[hybrid DFT (HSE06)] ordered Zr0.6Ti0.4N (C2/m, No. 12), W replacing Zr (W_Zr) (site 1 of 2), 1 in 15: density of states within about 0.4 eV of the Fermi level = 0.301 states/eV per atom